* reaction Ru(cod)(CO)3* → Ru(cyclo[CCH2CH2CHCHCH2CH2CH])(CO)3* + H* on Ru(0001) precovered with 1.3 cod per nm², 1.59 nm² cell, cod: 1,5-cyclooctadiene: harmonic transition-state theory on optB88-vdW//rev-vdW-DF2 (remark: the same calculation in rev-vdW-DF2 missed its lab check on clean surfaces' barriers; only an estimate, as no saddle converged; may be too fast, as any rise to the separated fragments isn't counted) log10 of the probability of reaction per impinging gas molecule at 300 °C, provided the layer does not block it 0.0